Simulation summary

We ran r²SCAN + spin-orbit coupling on the Mn-Pd-Al compound Mn$_{3}$Pd$_{4}$Al in I4/mmm and found that its Pd orbital magnetic moment (spin quantization axis along c) is 0.007 Bohr magnetons and its orbital moment of Pd for a-axis magnetisation is 0.006 Bohr magnetons.

We ran DFT-r2SCAN on the Sc-Cu-Ag compound Sc$_{2}$CuAg$_{3}$ in P4mm and found that its 3d orbital population per Sc atom (occupied states) is 1.9, its scandium 3d band centre (filled states only, Fermi level at zero) is -1.97 eV, its 3d orbital population per Cu atom (occupied states) is 9.7, its copper 3d band centre (filled states only, Fermi level at zero) is -3.02 eV, its 4d orbital population per Ag atom (occupied states) is 9.8 and its silver 4d band centre (filled states only, Fermi level at zero) is -5.33 eV.

We ran r²SCAN+rVV10 on C$_{14}$H$_{14}$I$_{2}$N$_{2}$O$_{2}$Pt in P2$_{1}$/c and found that its calculated minimum direct band gap is 1.79 eV and its calculated SOC-corrected band gap is 1.63 eV.

When Zr$_{3}$PtP (zirconium platinum phosphide) in Cmcm is calculated with DFT-r2SCAN, the mean Bader charge on zirconium atoms is 1.48 e, the mean Bader charge on platinum atoms is -2.42 e and the mean Bader charge on phosphorus atoms is -2.01 e.